Relaxed structures from a DFT study of interstitial H near the interface of HfO2 on Ge(001)

They can include metastable forms and reference structures, such as a clean host or a free molecule. Learned potentials proposed many of the starting structures, and made any amorphous part.

A periodic cell (Ge88H5Hf37O86, net moment 1 μB), relaxed in r2SCAN:
216
Lattice="11.3521 0 0 0 11.3521 0 -0.0988 -0.4446 27.7928" pbc="T T T"
Ge 11.081 8.882 0.393
Ge 0.417 2.51 0.472
Ge 8.203 5.569 0.527
Ge 5.904 7.99 0.501
Ge 2.708 0.101 0.592
Ge 8.763 0.074 0.647
Ge 3.39 5.036 0.647
Ge 5.189 3.279 0.664
Ge 9.861 7.103 1.643
Ge 7.119 9.849 1.699
Ge 4.251 1.424 1.927
Ge 1.53 4.146 1.929
Ge 4.246 6.937 1.947
Ge 1.323 9.953 1.935
Ge 10.125 1.468 2.047
Ge 6.99 4.149 2.054
Ge 11.318 5.649 3.113
Ge 2.792 8.456 3.243
Ge 8.514 8.461 3.227
Ge 5.693 11.254 3.189
Ge 2.816 2.715 3.44
Ge 8.544 2.798 3.366
Ge 0.026 -0.049 3.485
Ge 5.674 5.639 3.469
Ge 1.38 7.007 4.643
Ge 7.11 1.292 4.685
Ge 9.966 4.285 4.707
Ge 4.259 9.876 4.666
Ge 4.243 4.168 4.803
Ge 7.123 7.096 4.764
Ge 9.893 9.838 4.75
Ge 1.436 1.352 4.89
Ge 5.7 2.722 6.132
Ge 2.789 5.612 6.12
Ge -0.015 8.403 6.112
Ge 5.655 8.475 6.143
Ge 8.485 -0.088 6.155
Ge 11.327 2.815 6.18
Ge 8.525 5.652 6.155
Ge 2.874 11.246 6.192
Ge 7.102 4.178 7.538
Ge 4.215 7.027 7.536
Ge 1.403 9.814 7.548
Ge 4.295 1.333 7.595
Ge 9.899 1.355 7.566
Ge 1.417 4.218 7.593
Ge 9.941 7.035 7.601
Ge 7.082 9.867 7.591
Ge 11.315 -0.115 8.939
Ge 5.624 5.572 8.93
Ge 5.684 -0.089 9.023
Ge 2.85 2.773 8.971
Ge 8.502 2.783 8.989
Ge -0.007 5.609 9.015
Ge 2.787 8.398 8.984
Ge 8.523 8.468 9.005
Ge 1.389 1.326 10.309
Ge 7.067 6.999 10.314
Ge 7.104 1.354 10.413
Ge 4.241 4.193 10.443
Ge 9.956 4.17 10.423
Ge 4.211 9.824 10.369
Ge 1.365 7.03 10.468
Ge 9.948 9.877 10.482
Ge 2.771 -0.084 11.724
Ge 8.509 5.641 11.749
Ge 5.626 8.367 11.731
Ge 0.022 2.682 11.806
Ge 5.67 2.734 11.832
Ge 8.55 0.006 11.866
Ge 2.722 5.545 11.855
Ge -0.013 8.444 11.957
Ge 7.025 9.899 13.071
Ge 4.141 1.327 13.167
Ge 7.284 4.047 13.155
Ge 4.207 6.934 13.187
Ge 1.313 4.134 13.315
Ge 9.892 6.976 13.334
Ge 1.463 9.925 13.313
Ge 9.994 1.361 13.39
Ge 5.881 5.587 14.301
Ge 5.469 -0.217 14.459
Ge 10.801 5.082 14.546
Ge 8.172 8.33 14.506
Ge 3.218 8.716 14.523
Ge 2.593 2.502 14.668
Ge 9.112 3.273 14.675
O 6.767 7.164 14.699
Ge 0.178 0.093 14.859
O 4.371 9.944 15.27
O 1.42 1.317 15.531
H 6.26 0.489 15.583
O 5.858 5.145 16.033
H 11.277 5.396 15.952
O 3.493 2.764 16.145
O 2.515 8.42 16.086
O 7.985 8.76 16.231
O 10.756 10.82 16.306
O 8.727 2.973 16.401
O 3.041 5.588 16.357
H 1.973 9.938 16.5
O 8.481 5.904 16.709
Hf 6.592 7.061 16.836
O 4.894 7.908 17.151
O 0.161 7.996 17.224
O 1.971 10.52 17.3
O 4.183 0.448 17.381
Hf 1.954 6.91 17.439
O 5.769 2.951 17.502
Hf 7.475 4.144 17.526
Hf 4 4.344 17.541
O 8.022 0.511 17.571
Hf 2.366 1.326 17.661
Hf 4.042 9.608 17.685
Hf 6.071 0.998 17.93
O 0.312 5.676 17.919
O 6.054 10.201 17.911
O 2.161 3.283 18.093
Hf 0.007 9.847 18.056
Hf 8.073 9.805 18.109
Hf 9.861 6.688 18.185
O 5.837 5.543 18.396
O 0.43 1.069 18.518
Hf 9.639 1.587 18.55
O 7.488 7.72 18.53
O 9.735 8.64 18.681
O 2.556 8.302 18.778
O 10.451 3.493 18.94
O 2.814 5.59 18.892
O 8.332 5.282 18.998
O 9.766 10.921 19.02
O 8.01 2.769 19.059
Hf 0.898 4.271 19.275
O 2.815 1.107 19.705
O 4.07 10.026 19.691
O 4.235 3.696 19.85
O 5.729 0.892 19.867
Hf 6.76 6.438 19.948
O 0.875 10.128 19.862
O 7.599 10.148 20.069
O 10.258 6.202 20.162
Hf 9.06 4.046 20.493
Hf 0.952 0.8 20.615
O 9.981 1.52 20.638
O 5.914 8.138 20.576
Hf 2.53 9.081 20.726
O 1.194 2.825 20.799
Hf 3.419 5.391 20.842
Hf 5.743 10.242 20.816
Hf 4.393 2.034 20.878
O 1.263 5.418 20.997
Hf 9.31 10.46 21.085
O 7.834 5.45 21.368
O 3.328 7.302 21.387
O 5.357 5.742 21.499
O 10.468 4.043 21.94
O 9.415 8.637 21.903
Hf 11.026 6.681 21.952
O 2.005 10.838 21.977
O 8.061 3.062 22.102
O 0.859 8.317 22.063
O 4.132 9.502 22.14
O 10.905 -0.156 22.212
O 5.378 0.339 22.321
O 8.245 0.207 22.378
Hf 5.128 7.708 22.449
O 3.173 1.745 22.468
O 5.347 3.098 22.459
O 3.055 4.353 22.511
Hf 1.041 3.851 22.61
O 6.7 9.273 22.736
Hf 9.643 1.914 22.76
Hf 6.728 4.503 22.797
Hf 3.584 -0.118 23.349
O 0.318 2.055 23.391
O 9.581 6.483 23.386
O 6.774 6.726 23.397
Hf 0.582 9.87 23.383
O 0.718 5.707 23.515
Hf 8.363 8.212 23.661
Hf 6.736 -0.163 23.884
Hf 3.886 3.173 23.953
O 2.39 9.832 24.306
O 9.557 3.408 24.435
O 4.583 7.462 24.371
O 10.306 9.095 24.395
O 9.218 0.978 24.578
O 1.896 3.655 24.645
O 4.953 4.728 24.642
O 7.406 4.556 24.749
O 4.971 10.439 24.677
O 6.661 1.671 24.814
O 3.115 1.363 24.913
O 7.95 9.886 24.922
O 0.267 -0.118 25.057
Hf 9.386 5.392 25.081
Hf 1.133 1.724 25.246
Hf 6.1 6.308 25.325
Hf 1.483 5.703 25.446
O 8.138 7.009 25.48
Hf 3.647 8.853 25.593
Hf 9.719 10.657 25.576
Hf 8.252 2.469 25.662
O 2.173 7.506 25.731
O 11.035 5.708 26.159
O 11.171 2.471 26.628
O 5.243 7.834 26.656
O 2.71 4.911 26.844
H 0.294 8.087 26.863
O 8.513 0.644 26.968
H 5.563 2.459 27.038
O 8.654 4.137 26.956
O 3.363 9.963 27.232
O 1.566 0.904 27.536
O 6.696 6.061 27.588
O 9.878 9.841 27.554

A periodic cell (Ge88H5Hf37O86, net moment 1 μB), relaxed in r2SCAN:
216
Lattice="11.3521 0 0 0 11.3521 0 -0.0988 -0.4446 27.7928" pbc="T T T"
Ge 11.084 8.887 0.394
Ge 0.435 2.519 0.48
Ge 8.211 5.571 0.516
Ge 5.909 7.994 0.49
Ge 2.726 0.101 0.591
Ge 3.389 5.053 0.65
Ge 8.76 0.079 0.652
Ge 5.19 3.286 0.657
Ge 9.87 7.1 1.642
Ge 7.122 9.85 1.702
Ge 4.264 1.427 1.929
Ge 1.541 4.15 1.941
Ge 1.332 9.956 1.933
Ge 10.135 1.469 2.044
Ge 6.997 4.153 2.047
Ge 4.26 6.942 1.951
Ge 11.327 5.652 3.119
Ge 2.8 8.458 3.244
Ge 8.522 8.46 3.226
Ge 5.702 11.257 3.194
Ge 2.831 2.716 3.445
Ge 8.55 2.799 3.362
Ge 0.036 -0.047 3.485
Ge 5.686 5.641 3.47
Ge 1.39 7.006 4.649
Ge 7.122 1.292 4.688
Ge 9.972 4.282 4.708
Ge 4.267 9.878 4.67
Ge 4.256 4.168 4.808
Ge 7.134 7.095 4.768
Ge 9.904 9.836 4.75
Ge 1.447 1.351 4.893
Ge 5.71 2.719 6.137
Ge 2.799 5.608 6.127
Ge -0.009 8.398 6.118
Ge 5.664 8.473 6.146
Ge 8.498 -0.091 6.157
Ge -0.017 2.813 6.181
Ge 8.533 5.648 6.16
Ge 2.882 11.244 6.198
Ge 7.113 4.173 7.544
Ge 4.225 7.025 7.542
Ge 4.304 1.331 7.602
Ge 9.912 1.35 7.571
Ge 1.425 4.212 7.599
Ge 9.948 7.028 7.611
Ge 1.413 9.806 7.552
Ge 7.093 9.864 7.594
Ge -0.026 -0.126 8.943
Ge 5.632 5.566 8.933
Ge 5.696 -0.094 9.028
Ge 2.854 2.763 8.982
Ge 8.513 2.776 8.994
Ge -0.001 5.597 9.024
Ge 2.794 8.392 8.993
Ge 8.525 8.459 9.014
Ge 1.401 1.304 10.323
Ge 7.069 6.988 10.328
Ge 7.117 1.348 10.421
Ge 4.247 4.192 10.447
Ge 9.966 4.154 10.437
Ge 4.225 9.818 10.375
Ge 1.371 7.018 10.477
Ge 9.959 9.864 10.486
Ge 2.791 -0.101 11.744
Ge 5.617 8.352 11.745
Ge 0.024 2.649 11.818
Ge 5.678 2.734 11.83
Ge 8.52 5.635 11.756
Ge 8.562 -0.011 11.87
Ge 2.723 5.532 11.868
Ge -0.007 8.43 11.967
Ge 7.041 9.873 13.066
Ge 4.157 1.334 13.174
Ge 7.28 4.053 13.158
Ge 4.184 6.938 13.216
Ge 1.318 4.104 13.316
Ge 1.471 9.905 13.326
Ge 9.999 1.329 13.416
Ge 9.901 6.962 13.353
Ge 5.872 5.597 14.299
Ge 5.497 -0.218 14.433
Ge 10.807 5.054 14.541
Ge 8.185 8.319 14.526
Ge 3.182 8.694 14.603
Ge 2.601 2.49 14.686
Ge 9.11 3.259 14.657
O 6.756 7.175 14.712
Ge 0.204 0.052 14.88
O 4.38 9.956 15.26
O 1.468 1.269 15.547
H 6.297 0.455 15.571
O 5.815 5.163 16.029
H 11.264 5.326 15.96
O 3.457 2.814 16.175
O 2.556 8.465 16.22
O 7.995 8.754 16.253
O 8.73 2.958 16.384
O 2.983 5.625 16.353
O 10.922 10.7 16.35
H 1.946 10.346 16.516
O 8.44 5.873 16.689
Hf 6.587 7.059 16.845
O -0.029 7.86 17.022
O 4.923 7.955 17.225
O 4.269 0.518 17.346
Hf 1.809 6.886 17.424
O 2.059 10.598 17.443
O 8.064 0.472 17.501
O 5.753 2.985 17.495
Hf 7.47 4.126 17.498
Hf 3.981 4.421 17.547
Hf 4.133 9.732 17.574
Hf 2.404 1.409 17.713
Hf 6.162 1.063 17.933
O 0.241 5.619 17.927
O 6.095 10.232 18.037
O 2.172 3.362 18.147
Hf 0.121 9.621 18.097
Hf 8.141 9.789 18.133
Hf 9.8 6.655 18.187
O 5.817 5.569 18.379
O 0.477 1.2 18.532
Hf 9.698 1.541 18.503
O 7.567 7.678 18.528
O 9.811 8.574 18.821
O 2.805 5.694 18.891
O 1.815 8.317 18.892
O 9.822 10.869 18.879
O 7.995 2.682 19.01
O 10.416 3.463 18.984
O 8.292 5.224 18.989
Hf 0.844 4.275 19.328
O 3.956 9.862 19.574
O 2.847 1.111 19.719
O 5.707 0.893 19.835
O 4.231 3.739 19.857
Hf 6.747 6.418 19.944
O 0.64 10.226 20.02
O 7.677 10.163 20.095
O 10.22 6.116 20.179
Hf 9.021 4 20.495
O 5.922 8.14 20.518
O 10.048 1.372 20.601
Hf 0.964 0.848 20.653
Hf 5.72 10.22 20.672
O 1.231 2.863 20.83
Hf 3.39 5.423 20.843
Hf 2.399 9.099 20.753
Hf 4.418 2.063 20.878
O 1.23 5.447 21.02
Hf 9.472 10.445 21.004
O 3.316 7.347 21.338
O 7.813 5.421 21.357
O 5.338 5.77 21.493
O 10.443 3.907 21.919
Hf 10.979 6.742 21.938
O 9.501 8.607 21.891
O 2.001 10.849 21.987
O 8.042 3.012 22.089
O 0.873 8.334 22.124
O 4.141 9.54 22.06
O 5.407 0.331 22.236
O 10.889 -0.122 22.349
O 8.319 0.164 22.34
Hf 5.131 7.745 22.417
O 3.198 1.753 22.455
O 5.337 3.12 22.456
O 3.031 4.383 22.524
Hf 1.013 3.882 22.641
O 6.712 9.256 22.685
Hf 9.671 1.868 22.758
Hf 6.731 4.497 22.801
Hf 3.624 -0.109 23.313
O 9.539 6.46 23.349
O 0.35 2.056 23.411
O 6.77 6.73 23.373
O 0.635 5.717 23.526
Hf 0.585 9.892 23.453
Hf 8.366 8.217 23.628
Hf 6.783 -0.155 23.776
Hf 3.871 3.196 23.95
O 4.592 7.489 24.34
O 2.419 9.885 24.312
O 9.565 3.41 24.432
O 10.312 9.079 24.422
O 9.226 0.983 24.588
O 4.956 4.739 24.645
O 5 10.442 24.622
O 6.677 1.669 24.748
O 1.892 3.688 24.664
O 7.412 4.557 24.742
O 3.128 1.391 24.902
O 7.948 9.891 24.879
O 0.264 -0.119 25.124
Hf 9.396 5.395 25.068
Hf 1.15 1.725 25.262
Hf 6.105 6.327 25.302
Hf 1.47 5.736 25.447
O 8.139 7.018 25.453
Hf 8.238 2.475 25.636
Hf 3.673 8.882 25.571
Hf 9.696 10.651 25.583
O 2.177 7.541 25.677
O 11.024 5.744 26.169
O 11.205 2.503 26.641
O 5.248 7.837 26.642
O 8.655 4.144 26.943
O 2.69 4.978 26.866
H 0.302 8.102 26.865
O 8.499 0.638 26.968
H 5.568 2.464 27.032
O 3.389 9.974 27.226
O 1.591 0.917 27.547
O 6.71 6.074 27.58
O 9.863 9.831 27.561

A periodic cell (Ge88H5Hf37O86, charge -1), relaxed in r2SCAN:
216
Lattice="11.3521 0 0 0 11.3521 0 -0.0988 -0.4446 27.7928" pbc="T T T"
Ge 11.1 8.77 0.433
Ge 0.399 2.433 0.473
Ge 8.165 5.5 0.536
Ge 5.874 7.934 0.499
Ge 2.698 0.032 0.606
Ge 5.144 3.209 0.638
Ge 3.319 4.974 0.631
Ge 8.78 11.312 0.706
Ge 9.849 7.002 1.661
Ge 7.103 9.765 1.713
Ge 4.242 1.353 1.928
Ge 1.5 4.061 1.95
Ge 4.223 6.863 1.93
Ge 1.345 9.864 1.942
Ge 6.959 4.061 2.037
Ge 10.132 1.391 2.064
Ge 11.322 5.582 3.145
Ge 8.518 8.389 3.234
Ge 5.698 11.198 3.197
Ge 2.805 8.383 3.254
Ge 2.822 2.646 3.446
Ge 8.533 2.727 3.352
Ge 5.667 5.572 3.446
Ge 0.061 11.23 3.478
Ge 7.12 1.228 4.684
Ge 9.951 4.204 4.705
Ge 1.393 6.944 4.65
Ge 4.272 9.807 4.67
Ge 9.93 9.77 4.727
Ge 4.253 4.104 4.789
Ge 7.123 7.017 4.752
Ge 1.459 1.272 4.89
Ge 5.721 2.675 6.123
Ge 2.816 5.552 6.107
Ge 0.009 8.348 6.116
Ge 5.689 8.422 6.141
Ge 8.54 11.209 6.117
Ge -0.001 2.753 6.163
Ge 8.542 5.599 6.159
Ge 2.911 11.191 6.205
Ge 7.118 4.128 7.538
Ge 4.237 6.971 7.516
Ge 1.432 9.759 7.546
Ge 7.165 9.816 7.542
Ge 4.342 1.287 7.594
Ge 9.918 1.307 7.554
Ge 1.443 4.156 7.561
Ge 9.97 6.976 7.603
Ge 0.009 -0.14 8.927
Ge 5.667 5.55 8.929
Ge 5.809 -0.121 8.964
Ge 2.892 2.745 8.952
Ge 8.538 2.75 8.992
Ge 0.031 5.533 8.992
Ge 2.832 8.343 8.97
Ge 8.57 8.434 9.001
Ge 4.373 9.757 10.241
Ge 1.478 1.264 10.281
Ge 7.117 6.966 10.317
Ge 7.173 1.319 10.439
Ge 10.006 4.106 10.434
Ge 4.283 4.16 10.427
Ge 1.4 6.948 10.431
Ge 10.018 9.821 10.469
Ge 2.945 11.161 11.548
Ge 8.57 5.631 11.743
Ge 5.662 8.333 11.734
Ge 0.094 2.605 11.8
Ge 5.704 2.716 11.831
Ge 8.654 -0.032 11.892
Ge 2.789 5.533 11.854
Ge 0.125 8.438 11.919
Ge 7.054 9.903 13.045
Ge 4.106 1.305 13.082
Ge 7.255 4.112 13.143
Ge 1.429 10.173 13.127
Ge 4.137 7.031 13.233
Ge 1.336 4.111 13.265
Ge 9.935 7.027 13.306
Ge 10.092 1.335 13.459
Ge 5.837 5.681 14.29
Ge 5.507 -0.146 14.386
Ge 10.826 5.096 14.484
Ge 8.184 8.373 14.534
Ge 3.071 8.902 14.507
Ge 2.615 2.522 14.64
Ge 9.114 3.306 14.579
O 6.772 7.223 14.711
O 4.405 10.022 15.209
H 0.412 10.195 15.287
Ge 0.053 0.33 15.351
H 6.295 0.538 15.521
O 1.501 1.445 15.691
O 3.794 3.112 15.745
H 11.281 5.338 15.913
O 5.793 5.273 16.022
O 2.611 8.502 16.146
O 2.973 5.697 16.211
O 7.962 8.847 16.248
O 8.743 3.023 16.297
O 8.45 5.955 16.669
O 10.618 0.168 16.938
Hf 6.591 7.141 16.867
O 0.064 7.976 16.97
Hf 4.043 4.453 17.312
O 4.922 8.025 17.26
O 4.275 0.621 17.366
Hf 1.863 6.929 17.353
O 2.033 10.666 17.439
O 8.025 0.492 17.487
O 5.821 3.062 17.457
Hf 7.557 4.196 17.495
Hf 4.019 9.803 17.459
O 2.309 3.29 17.911
O 0.29 5.685 17.895
Hf 2.404 1.249 17.959
Hf 6.174 1.155 17.972
Hf 9.861 6.844 18.099
Hf 0.324 9.735 18.127
O 6.026 10.299 18.123
Hf 8.114 9.908 18.18
Hf 9.776 1.515 18.417
O 5.952 5.614 18.374
O 7.644 7.732 18.536
O 9.826 8.856 18.553
O 0.524 1.271 18.826
O 2.897 5.646 18.757
O 8.043 2.676 18.938
O 10.498 3.493 18.875
O 1.849 8.324 18.866
O 8.459 5.234 18.993
Hf 0.984 4.219 19.14
O 9.649 -0.248 19.318
O 3.869 9.875 19.502
O 5.728 0.965 19.88
O 2.883 1.09 19.92
O 4.272 3.71 19.911
Hf 6.87 6.454 19.942
O 10.279 6.661 20.031
O 0.743 10.268 20.02
O 7.556 10.097 20.154
Hf 9.114 3.899 20.448
O 5.93 8.15 20.529
Hf 5.583 10.239 20.537
Hf 3.425 5.423 20.75
Hf 2.376 9.092 20.745
O 10.097 1.829 20.821
O 1.283 2.947 20.788
O 1.313 5.459 20.838
Hf 0.862 0.934 20.853
Hf 4.434 2.083 20.971
Hf 9.26 10.342 21.176
O 7.92 5.411 21.321
O 3.345 7.34 21.296
O 5.4 5.765 21.448
O 10.505 4.49 21.797
Hf 10.867 6.705 21.893
O 9.389 8.513 21.973
O 4.122 9.553 22.017
O 8.082 3.046 22.096
O 0.83 8.316 22.074
O 1.938 10.853 22.081
O 10.807 -0.187 22.292
O 5.365 0.305 22.276
Hf 5.126 7.731 22.385
O 8.241 0.186 22.45
O 3.172 1.764 22.523
Hf 1.016 4.015 22.523
O 3.056 4.439 22.509
O 5.342 3.143 22.607
Hf 6.782 4.527 22.739
Hf 9.556 1.808 22.806
O 6.708 9.18 22.843
O 0.3 2.091 23.202
Hf 3.57 -0.12 23.329
O 9.511 6.427 23.45
O 6.72 6.672 23.392
Hf 0.579 9.819 23.414
O 0.763 5.844 23.476
Hf 6.678 -0.272 23.844
Hf 8.321 8.149 23.759
Hf 3.78 3.243 23.992
O 4.546 7.465 24.325
O 2.412 9.757 24.28
O 9.505 3.367 24.429
O 10.32 9.016 24.454
O 1.763 3.696 24.587
O 9.426 0.932 24.699
O 7.297 4.565 24.711
O 4.923 10.437 24.682
O 6.821 1.53 24.847
O 2.987 1.397 24.931
O 4.743 4.719 24.939
O 7.981 9.894 24.962
O 0.327 -0.18 25.075
Hf 1.013 1.742 25.119
Hf 9.281 5.344 25.106
Hf 6.001 6.259 25.307
Hf 1.409 5.713 25.416
O 8.064 6.984 25.533
Hf 3.622 8.814 25.589
Hf 9.768 10.558 25.633
Hf 8.35 2.316 25.744
O 2.16 7.481 25.816
O 10.959 5.689 26.125
O 11.122 2.39 26.636
O 5.218 7.788 26.657
O 2.497 4.821 26.893
H 0.294 7.986 26.893
O 8.548 0.544 27.044
H 5.537 2.363 27.027
O 8.601 4.08 26.954
O 3.383 9.938 27.237
O 1.526 0.817 27.602
O 6.667 6.008 27.627
O 9.891 9.725 27.619

A periodic cell (Ge88H5Hf37O86, charge -1), relaxed in r2SCAN:
216
Lattice="11.3521 0 0 0 11.3521 0 -0.0988 -0.4446 27.7928" pbc="T T T"
Ge 11.102 8.868 0.403
Ge 0.442 2.498 0.5
Ge 8.219 5.552 0.526
Ge 5.908 7.983 0.494
Ge 2.741 0.072 0.604
Ge 8.764 0.049 0.67
Ge 5.196 3.281 0.666
Ge 3.374 5.047 0.674
Ge 9.888 7.076 1.649
Ge 7.126 9.833 1.713
Ge 4.282 1.413 1.929
Ge 1.344 9.942 1.949
Ge 1.541 4.131 1.967
Ge 4.267 6.939 1.964
Ge 10.139 1.449 2.051
Ge 7.007 4.145 2.059
Ge 0.006 5.662 3.15
Ge 8.55 8.461 3.23
Ge 5.731 11.264 3.21
Ge 2.823 8.461 3.261
Ge 8.568 2.796 3.366
Ge 0.061 -0.042 3.496
Ge 2.869 2.719 3.452
Ge 5.708 5.646 3.476
Ge 7.149 1.301 4.703
Ge 9.987 4.283 4.712
Ge 1.421 7.02 4.672
Ge 4.289 9.889 4.68
Ge 4.286 4.18 4.816
Ge 7.159 7.104 4.766
Ge 9.931 9.844 4.757
Ge 1.484 1.363 4.886
Ge 5.747 2.744 6.147
Ge 2.847 5.633 6.142
Ge 0.032 8.431 6.135
Ge 5.71 8.504 6.148
Ge 2.921 -0.075 6.206
Ge 8.546 -0.065 6.168
Ge 0.045 2.847 6.176
Ge 8.576 5.681 6.164
Ge 7.158 4.205 7.539
Ge 4.27 7.068 7.546
Ge 4.343 1.361 7.611
Ge 9.988 1.38 7.558
Ge 1.471 4.249 7.612
Ge 9.991 7.059 7.619
Ge 1.453 9.853 7.561
Ge 7.134 9.899 7.595
Ge 5.702 5.628 8.93
Ge 0.051 -0.062 8.979
Ge 5.742 -0.057 9.03
Ge 2.906 2.804 8.997
Ge 8.612 2.833 8.96
Ge 0.06 5.654 9.037
Ge 2.859 8.468 8.996
Ge 8.586 8.52 9.015
Ge 7.232 1.382 10.34
Ge 7.128 7.06 10.324
Ge 1.482 1.353 10.378
Ge 10.039 4.198 10.444
Ge 4.308 4.252 10.422
Ge 4.27 9.885 10.411
Ge 1.421 7.121 10.466
Ge 10.008 9.919 10.502
Ge 5.861 2.82 11.704
Ge 8.623 5.744 11.73
Ge 2.901 -0.003 11.836
Ge 2.8 5.652 11.822
Ge 5.681 8.415 11.759
Ge 8.62 0.064 11.88
Ge 0.095 2.704 11.858
Ge 0.084 8.55 12.009
Ge 4.423 1.487 13.098
Ge 7.373 4.156 13.071
Ge 7.106 9.925 13.081
Ge 4.233 7.019 13.226
Ge 1.418 4.237 13.251
Ge 9.978 7.046 13.37
Ge 1.48 10.067 13.441
Ge 10.072 1.341 13.454
H 1.878 1.43 14.088
Ge 5.936 5.64 14.255
Ge 2.783 2.626 14.447
Ge 5.553 -0.171 14.451
Ge 10.886 5.105 14.527
Ge 9.15 3.319 14.576
Ge 8.23 8.366 14.559
Ge 3.167 8.758 14.622
O 6.807 7.215 14.671
Ge 0.091 0.057 15.139
O 4.359 10.046 15.213
H 6.348 0.427 15.629
O 0.876 1.334 16.046
O 5.888 5.167 15.959
H -0.024 5.342 15.957
O 3.291 2.698 16.12
O 8.614 3.028 16.238
O 2.586 8.396 16.22
O 7.944 8.791 16.261
O 2.989 5.543 16.376
O 10.648 10.452 16.361
O 8.459 5.912 16.674
Hf 6.547 7.088 16.83
O -0.001 7.799 17.033
O 4.947 8.073 17.138
O 4.235 0.511 17.353
Hf 7.424 4.147 17.445
Hf 1.813 6.835 17.433
O 8.041 0.465 17.525
O 5.694 2.982 17.453
O 1.996 10.565 17.534
Hf 2.243 1.272 17.595
Hf 3.897 4.284 17.576
Hf 3.961 9.796 17.552
O 0.239 5.557 17.924
Hf 6.138 1.06 17.957
Hf 0.186 9.599 18.08
O 2.166 3.258 18.203
Hf 9.805 6.633 18.172
Hf 8.136 9.779 18.16
O 6.054 10.255 18.209
O 5.777 5.573 18.332
O 7.521 7.676 18.523
Hf 9.676 1.496 18.577
O 0.428 1.143 18.698
O 9.796 8.538 18.801
O 2.767 5.616 18.913
O 1.808 8.236 18.924
O 9.805 10.836 18.918
O 7.958 2.686 18.954
O 10.4 3.427 18.986
O 8.266 5.209 18.96
Hf 0.844 4.222 19.334
O 3.895 9.814 19.569
O 2.839 1.056 19.802
O 5.712 0.935 19.863
O 4.225 3.714 19.883
Hf 6.718 6.391 19.908
O 0.553 10.14 20.099
O 7.693 10.121 20.149
O 10.198 6.069 20.18
Hf 9.004 3.984 20.472
O 5.91 8.116 20.521
O 9.941 1.37 20.646
Hf 5.688 10.196 20.56
Hf 1.008 0.811 20.668
Hf 2.369 9.044 20.764
Hf 4.362 2.024 20.887
O 1.201 2.835 20.874
Hf 3.365 5.384 20.867
O 1.206 5.41 21.041
Hf 9.513 10.381 21.002
O 7.788 5.399 21.329
O 3.302 7.307 21.359
O 5.322 5.742 21.486
O 10.409 3.896 21.928
Hf 10.938 6.705 21.939
O 9.507 8.547 21.916
O 4.143 9.508 22.044
O 1.984 10.777 22.023
O 8.016 2.99 22.084
O 5.394 0.279 22.224
O 0.862 8.271 22.172
O 10.866 -0.15 22.39
O 8.321 0.108 22.389
Hf 5.132 7.72 22.41
O 3.175 1.706 22.504
O 5.3 3.106 22.506
O 3.002 4.358 22.56
Hf 0.975 3.861 22.658
O 6.721 9.174 22.75
Hf 9.642 1.825 22.75
Hf 6.727 4.462 22.774
Hf 3.617 -0.164 23.301
O 0.318 2.032 23.43
O 9.496 6.411 23.356
O 6.738 6.657 23.391
Hf 0.571 9.849 23.463
O 0.59 5.692 23.555
Hf 6.77 -0.216 23.745
Hf 8.354 8.181 23.658
Hf 3.84 3.166 23.986
O 4.572 7.455 24.346
O 2.403 9.848 24.338
O 9.541 3.391 24.443
O 10.292 9.043 24.451
O 9.242 0.972 24.627
O 4.971 10.388 24.633
O 1.853 3.668 24.695
O 7.37 4.501 24.744
O 6.672 1.601 24.752
O 4.874 4.694 24.789
O 3.099 1.368 24.944
O 7.937 9.867 24.915
Hf 9.369 5.362 25.07
O 0.262 -0.16 25.156
Hf 1.126 1.696 25.258
Hf 6.063 6.276 25.299
Hf 1.432 5.71 25.458
O 8.109 6.972 25.475
Hf 8.207 2.449 25.625
Hf 3.667 8.853 25.567
Hf 9.682 10.627 25.591
O 2.162 7.507 25.706
O 10.986 5.733 26.192
O 11.208 2.482 26.674
O 5.24 7.803 26.655
O 2.615 4.958 26.923
H 0.327 8.086 26.875
O 8.486 0.604 27.003
H 5.585 2.459 27.045
O 8.632 4.115 26.959
O 3.404 9.933 27.257
O 1.593 0.888 27.597
O 6.714 6.062 27.632
O 9.865 9.795 27.593
